Q: What does HSE06 give for TaSi2C3 [No. 156]?
A: The density of states within about 0.2 eV of the Fermi level is 0.252 states/eV per atom.

Task: estimate the HISS result for Ti2AlN [No. 194] (+2% uniaxial strain along [1-100], other dimensions held).
Answer: density of states within about 0.2 eV of the Fermi level 0.341 states/eV per atom, energy relative to the unstrained cell 5.997 meV/atom and uniaxial stress, positive in tension 7.285 GPa

Q: What does r2SCAN+rVV10 give for Au8Sn [No. 139] (remark: doubtful)?
A: The density of states within about 0.2 eV of the Fermi level is 0.266 states/eV per atom.

Q: What does HSE06 give for Ta2ZrVN4 [P4mm] (remark: not the ground state; doubtful)?
A: The density of states within about 0.2 eV of the Fermi level is 0.380 states/eV per atom.

Task: estimate the TPSS result for Heusler TiPd2Sn [No. 225].
Answer: density of states within about 0.2 eV of the Fermi level 0.605 states/eV per atom and mean Fermi velocity 3.463 10⁵ m/s

Q: What does PBEsol give for Zr2Pd3Ag [No. 99]?
A: The density of states within about 0.2 eV of the Fermi level is 0.366 states/eV per atom, the shear modulus (Hill average) is 58.50 GPa, the Young's modulus (Hill average) is 156.5 GPa, the elastic constant C11 is 203.6 GPa, the elastic constant C12 is 154.9 GPa and the elastic constant C13 is 114.2 GPa.

Task: estimate the optB88-vdW result for Mo4ZnGaC2 [No. 187].
Answer: density of states within about 0.2 eV of the Fermi level 0.540 states/eV per atom

Task: estimate the vdW-DF3-opt2 result for Nb3Au [No. 223] (-0.5% biaxial strain in the (110) plane).
Answer: density of states within about 0.2 eV of the Fermi level 1.411 states/eV per atom, energy relative to the unstrained cell 0.716 meV/atom and mean in-plane stress, positive in tension -1.349 GPa

Q: What does r2SCAN give for TaTiSi2As2 [No. 99] (on the lattice of TaVSi2As2)?
A: The density of states within about 0.2 eV of the Fermi level is 0.252 states/eV per atom, the Drude plasma energy (mean over directions) is 3.765 eV, the Drude plasma energy (in the basal plane) is 4.336 eV, the Drude plasma energy (along c) is 2.220 eV, the resistivity times mean free path, ρλ (mean over directions) is 19.79 10⁻¹⁶ Ω m² and the resistivity times mean free path, ρλ (in the basal plane) is 15.06 10⁻¹⁶ Ω m².

Q: What does HSE06 give for BaAuInGe2 [No. 119] (on the lattice of BaAuAgGe2)?
A: The density of states within about 0.2 eV of the Fermi level is 0.193 states/eV per atom.

Task: estimate the vdW-DF3-opt2 result for AlGa [No. 166] (on the lattice of MgGa).
Answer: density of states within about 0.2 eV of the Fermi level 0.385 states/eV per atom and mean Fermi velocity 13.68 10⁵ m/s

Q: What does vdW-DF2 give for TaAgZn2 [No. 99] (on the lattice of TaCuZn2)?
A: The density of states within about 0.2 eV of the Fermi level is 0.337 states/eV per atom and the mean Fermi velocity is 6.642 10⁵ m/s.